Task: estimate the r2SCAN+rVV10, against HSE06's band edges result for interstitial H in Cd2Be5Te7 (I-4m2).
Answer: defect's donor level, below the conduction-band bottom 1.72 eV, defect's acceptor level, above the valence-band top 0.60 eV, defect's deepest level, from the nearer band edge 0.60 eV and formation energy of interstitial H⁺ at the valence-band top 1.44 eV

Task: estimate the DFT-r2SCAN result for the (100) surface of Ir2SnSb4Te (Pnnm).
Answer: surface energy 0.97 J/m²

Q: What does r2SCAN+rVV10 give for Sn4As3 (R-3m)?
A: The density is 6.66 g/cm³, the cohesive energy is 3.38 eV/atom and the states at Fermi level is 0.256 per eV per atom.

Q: What does DFT-r2SCAN give for TiZnGa2 (P4/mmm)?
A: The formation energy is -0.41 eV per atom.

Q: What does DFT-r2SCAN give for the (001) surface of Cs2Pt3Ge3 (Cmcm)?
A: The work function is 2.22 eV.

Task: estimate the DFT-r2SCAN result for SiC (carborundum) (P21).
Answer: magnetic moment 0.00 μB per atom

Q: What does TASK give for NaBaScMoO6 (F-43m)?
A: The theoretical excess of the least direct gap over the band gap in TASK is 0.03 eV.

Q: What does DFT-r2SCAN give for Pd12Cu3Sb4 (P63/m)?
A: The volume is 15.8 Å³ per atom.

Task: estimate the DFT-r2SCAN result for the (100) surface of CsNbN2 (I-42d).
Answer: surface energy 1.34 J/m²

Q: What does DFT-PBEsol give for Nb16N17 (I-4m2)?
A: The volume is 10.6 Å³ per atom.

Task: estimate the HISS result for CdAs2O6 (P-31m).
Answer: theoretical band gap by HISS 5.29 eV and theoretical excess of the least direct gap over the band gap by HISS 0.56 eV

Task: estimate the DFT-r2SCAN result for HfPd3 (P63/mmc).
Answer: mean energy of a set of vacancies 1.84 eV